r2SCAN+rVV10 predicts that melt-quenched amorphous Sb32As27Te27Se14 (remark: a learned potential made the glass) has a density of 5.560 g/cm³, a Young's modulus of 23.9 GPa, a mean coordination of 2.75, a mean bond length of 2.720 Å and a formation energy of 0.0204 eV/atom.
HSE06 hybrid DFT predicts that melt-quenched amorphous Al2O3-SiO2-La2O3-TiO2 (molar ratio 38.5:33.8:15.4:12.3) (remark: a learned potential made the glass) has a computed gap with tail states of 4.54 eV.
r2SCAN with HSE06's shift predicts that melt-quenched amorphous Se76Sn13Sb6Ge5 (remark: a learned potential made the glass; this method failed a lab check: Tauc gap, between like materials) has a computed Tauc gap of 1.26 eV.
r2SCAN meta-GGA predicts that melt-quenched amorphous Si0.67Al0.33O0.94N0.6 (remark: a learned potential made the glass) has a static dielectric constant of 7.01.
r2SCAN+rVV10 predicts that amorphous Al44Hf40La16 oxynitride with 9% N (remark: a learned potential made the glass) has a density of 6.539 g/cm³, a Young's modulus of 133 GPa, a mean coordination of the cations of 5.62, a mean bond length of 2.100 Å and a formation energy of -3.32 eV/atom.
r2SCAN meta-GGA predicts that a-Fe54Co28B12P6 (remark: a learned potential made the glass) has a density of 7.615 g/cm³, a mean coordination of 12.3, a mean bond length of 2.491 Å and a formation energy of -0.0197 eV/atom.
r2SCAN+rVV10 gives melt-quenched amorphous HfO2-BaO-Ta2O5 (molar ratio 62:31:7) (remark: a learned potential made the glass) a density of 7.720 g/cm³, a Young's modulus of 92.4 GPa, a mean coordination of the cations of 6.56, a mean bond length of 2.337 Å and a formation energy of -3.54 eV/atom.
a learned potential predicts that melt-quenched amorphous S81As19 has a density of 2.438 g/cm³, a number density of 36.51 atoms/nm³ and a mean coordination of 2.188.
r2SCAN meta-GGA predicts that melt-quenched amorphous ZnO-MgO-Al2O3-Ga2O3 (molar ratio 56:29.7:10.3:4) (remark: a learned potential made the glass) has a static dielectric constant of 11.8.
r2SCAN+rVV10 predicts that melt-quenched amorphous Se38Ge33Sb15As14 (remark: a learned potential made the glass) has a density of 4.972 g/cm³, a Young's modulus of 29.5 GPa, a mean coordination of 2.99 and a formation energy of -0.0581 eV/atom.
r2SCAN meta-GGA predicts that melt-quenched amorphous Sb36Se36As28 (remark: a learned potential made the glass) has a static dielectric constant of 27.8.
r2SCAN meta-GGA gives a-Fe69Co12Nb10Cu9 (remark: a learned potential made the glass) a density of 8.049 g/cm³, a mean coordination of 12.6, a mean bond length of 2.624 Å and a formation energy of 0.142 eV/atom.
r2SCAN+rVV10 predicts that amorphous Si36H26N22C16 at 2.189 g/cm³ (remark: a learned potential made the glass) has a Young's modulus of 127 GPa, a mean bond length of 1.836 Å, a formation energy of -0.395 eV/atom and a pressure of -4.1 GPa.
r2SCAN with HSE06's shift gives melt-quenched amorphous Te61Ge26In13 (remark: a learned potential made the glass; this method failed a lab check: Tauc gap, between like materials) a computed Tauc gap of 0.590 eV.
r2SCAN meta-GGA predicts that amorphous Hf61Al39 oxynitride with 24% N (remark: a learned potential made the glass) has a static dielectric constant of 16.6.
r2SCAN+rVV10 predicts that melt-quenched amorphous HfO2-ZrO2-La2O3 (molar ratio 67:26.6:6.4) (remark: a learned potential made the glass) has a density of 7.908 g/cm³, a Young's modulus of 136 GPa, a mean coordination of the cations of 6.43, a mean bond length of 2.163 Å and a formation energy of -3.72 eV/atom.
a learned potential gives melt-quenched amorphous SiO2-Al2O3-Y2O3 (molar ratio 77.3:18.4:4.3) a density of 2.542 g/cm³, a number density of 70.57 atoms/nm³ and a mean coordination of the cations of 4.214.
r2SCAN+rVV10 gives melt-quenched amorphous SiO0.26N1.16 (remark: a learned potential made the glass) a density of 2.994 g/cm³, a Young's modulus of 235 GPa, a mean coordination of the cations of 4.02, a mean bond length of 1.726 Å and a formation energy of -1.34 eV/atom.
r2SCAN meta-GGA predicts that melt-quenched amorphous Si0.72Ca0.17Mg0.11O0.54N0.78 (remark: a learned potential made the glass) has a static dielectric constant of 9.10.
r2SCAN with HSE06's shift predicts that melt-quenched amorphous Te80In13Ge7 (remark: a learned potential made the glass) has a refractive index at 1550 nm of 4.612.
HSE06 hybrid DFT gives melt-quenched amorphous Al2O3-Ta2O5-SiO2 (molar ratio 44.2:32.7:23) (remark: a learned potential made the glass) a computed gap with tail states of 4.87 eV.
r2SCAN meta-GGA gives melt-quenched amorphous Ge44Se44Te12 (remark: a learned potential made the glass) a static dielectric constant of 17.9.
r2SCAN meta-GGA predicts that amorphous Sn77Al10In8Zn5 oxide (remark: a learned potential made the glass) has a static dielectric constant of 15.0.
r2SCAN meta-GGA gives amorphous Ni72Ta23Co5 (remark: a learned potential made the glass) a density of 11.82 g/cm³, a mean coordination of 12.1, a mean bond length of 2.572 Å and a formation energy of -0.119 eV/atom.
r2SCAN meta-GGA gives amorphous Zn57Sn25Ge11In7 oxide (remark: a learned potential made the glass) a static dielectric constant of 14.1.
r2SCAN+rVV10 gives melt-quenched amorphous ZrO2-Ta2O5-Lu2O3 (molar ratio 83.7:12.2:4.1) (remark: a learned potential made the glass) a density of 6.330 g/cm³, a Young's modulus of 126 GPa, a mean coordination of the cations of 6.37, a mean bond length of 2.114 Å and a formation energy of -3.52 eV/atom.
r2SCAN with HSE06's shift gives melt-quenched amorphous Se46Ge40S14 (remark: a learned potential made the glass; this method failed a lab check: Tauc gap, between like materials) a computed Tauc gap of 1.36 eV.
r2SCAN with HSE06's shift predicts that melt-quenched amorphous Ga2O3-HfO2-Al2O3 (molar ratio 38.2:47.3:14.5) (remark: a learned potential made the glass) has a computed Tauc gap of 4.63 eV and a refractive index at 633 nm of 1.905.
r2SCAN+rVV10 gives amorphous Zr64Al17Hf14La5 oxynitride with 38% N (remark: a learned potential made the glass) a density of 5.813 g/cm³, a Young's modulus of 140 GPa, a mean coordination of the cations of 5.70, a mean bond length of 2.134 Å and a formation energy of -2.79 eV/atom.
r2SCAN meta-GGA predicts that melt-quenched amorphous Te36Ge34Si30 (remark: a learned potential made the glass) has a static dielectric constant of 19.6.
r2SCAN with HSE06's shift gives melt-quenched amorphous Ta2O5-Al2O3-ZrO2-BaO (molar ratio 48:14.6:29.3:8.1) (remark: a learned potential made the glass) a computed Tauc gap of 4.80 eV and a refractive index at 633 nm of 2.043.
r2SCAN meta-GGA gives a-Co62Y22P16 (remark: a learned potential made the glass) a density of 6.747 g/cm³, a mean coordination of 11.6, a mean bond length of 2.721 Å and a formation energy of -0.341 eV/atom.